First-principles data

ordered TaRhAs$_{0.75}$P$_{0.25}$ (space group Pm) | DFT-r2SCAN | average distance from the Ta site to its first coordination shell 2.896 Å
NbTa4PtAl2 (space group Pm) | DFT-r2SCAN (remark: doubtful: the result may have an error that comes from the set-up or the analysis) | average distance from the Ta site to its first coordination shell 2.848 Å
Ta$_{3}$PdSi$_{3}$ (space group C2/m) | DFT-r2SCAN | average distance from the Ta site to its first coordination shell 2.768 Å